Simulation summary

GGA-PBEsol predicts that the neutral germanium vacancy (V_Ge) (site 3 of 3) in ordered Si₀.₆₂₅Ge₀.₃₇₅ in P1, no. 1 (32-atom cell, Ge-rich) has a formation energy of 2.78 eV.
PBE+D3(BJ) predicts that the neutral tellurium vacancy (V_Te) (next to 3 Ga) in InGa₃Te₂Se₂ in P3m1, no. 156 (32-atom cell, from the pure elements) has a formation energy of 2.45 eV.
revPBE predicts that neutral gallium on the indium site (Ga_In) (next to 4 Sb) in In₃Ga₂P₃Sb₂ in Cm, no. 8 (30-atom cell, from the pure elements) (remark: doubtful: it includes the strain energy of another functional's geometry) has a formation energy of -0.44 eV.
r²SCAN gives neutral gallium on the arsenic site (Ga_As) (next to 1 Al and 3 In) in In₂GaAlAs₄ in R3m, no. 160 (32-atom cell, from the pure elements) (remark: doubtful) a formation energy of 2.13 eV.
DFT-LDA predicts that a neutral Ge vacancy (site 1 of 2) in Ge3N4 in P31c (28-atom cell, N-rich) (remark: doubtful: it includes the strain energy of another functional's geometry) has a formation energy of 9.40 eV.
r²SCAN gives a neutral Sn-on-Ge antisite (site 6 of 7) in SnGe7 in R3m (32-atom cell, Sn-rich) a formation energy of 0.24 eV.
GGA-PBE gives the neutral niobium vacancy (V_Nb) in Na₂TaNbO₆ in R3, no. 146 (40-atom cell, from the pure elements) a formation energy of 16.88 eV.
DFT-LDA gives a neutral As-on-Al antisite in rock-salt AlAs in Fm-3m (54-atom cell, Al-rich) (remark: doubtful: it includes the strain energy of another functional's geometry) a formation energy of 1.28 eV.
GGA-PBE gives a neutral C interstitial in W2CSi in P63/mmc (32-atom cell, from the pure elements) a formation energy of 0.72 eV.
GGA-PBE predicts that the neutral phosphorus vacancy (V_P) (site 2 of 3) in Al₆P₅As in Pmm2, no. 25 (24-atom cell, from the pure elements) has a formation energy of 4.12 eV.
GGA-PBEsol gives the neutral nitrogen vacancy (V_N) (site 4 of 4) in HfZr₅N₆ in P2/m, no. 10 (24-atom cell, from the pure elements) a formation energy of 3.39 eV.
PET-OMat-S (machine-learned potential) gives a neutral S-on-Se antisite in Cd4S3Se in P3m1 (32-atom cell, from the pure elements) a formation energy of -0.08 eV.
GGA-PBE predicts that the neutral gallium vacancy (V_Ga) (6-fold site) in Ru₃Ga₄ in P-1, no. 2 (35-atom cell, Ga-rich) (remark: doubtful: it includes the strain energy of another functional's geometry) has a formation energy of 1.62 eV.
PBE+D3(BJ) predicts that a neutral interstitial lithium atom (Liᵢ) in Ga₂Al₂N₃P in P3m1, no. 156 (32-atom cell, from the pure elements) (remark: doubtful: it includes the strain energy of another functional's geometry) has a formation energy of 1.28 eV.
r²SCAN predicts that the neutral nitrogen vacancy (V_N) (site 8 of 8) in ZrSi₂N₄ in Pm, no. 6 (28-atom cell, from the pure elements) (remark: doubtful: it includes the strain energy of another functional's geometry) has a formation energy of 3.77 eV.
WC predicts that a neutral O vacancy (site 1 of 3) in MgZn2O3 in Imm2 (under +1% of biaxial strain in the (100) plane ({110} on the underlying cubic axes), 30-atom cell, from the pure elements) (remark: doubtful: it includes the strain energy of another functional's geometry) has a formation energy of 3.80 eV.
r²SCAN predicts that a neutral H interstitial in Zn3Al2SnO8 in Cm (28-atom cell, from the pure elements) has a formation energy of 1.82 eV.
GGA-PBE gives the neutral niobium vacancy (V_Nb) (site 1 of 2) in ordered Ta₀.₄Nb₀.₆N in P-6m2, no. 187 (40-atom cell, from the pure elements) a formation energy of 3.56 eV.
r²SCAN gives a neutral Mg-on-Cr antisite in MgCr2O4 in Fd-3m (28-atom cell, from the pure elements) (remark: not the ground state) a formation energy of -0.34 eV.
r2SCAN+D3(BJ)-ATM predicts that neutral gallium on the phosphorus site (Ga_P) (site 1 of 4) in In₂Ga₅P₇ in Imm2, no. 44 (28-atom cell, from the pure elements) (remark: doubtful: it includes the strain energy of another functional's geometry) has a formation energy of 2.42 eV.
DFT-LDA predicts that a neutral tin interstitial (Snᵢ) in MgSnO₂ in Pm, no. 6 (24-atom cell, from the pure elements) (remark: doubtful: it includes the strain energy of another functional's geometry) has a formation energy of 1.43 eV.
GGA-PBEsol predicts that a neutral Si-on-Ge antisite in Zr2Ti2Si3Ge in P1 (32-atom cell, from the pure elements) has a formation energy of -0.28 eV.
GGA-PBEsol predicts that a neutral Al-on-Sc antisite in ScGa2AlN4 in P-42m (32-atom cell, from the pure elements) has a formation energy of 0.00 eV.
GGA-PBE gives a neutral Pd-on-Li antisite in Heusler LiPd2Ga in Fm-3m (32-atom cell, from the pure elements) (remark: doubtful: it includes the strain energy of another functional's geometry) a formation energy of 1.12 eV.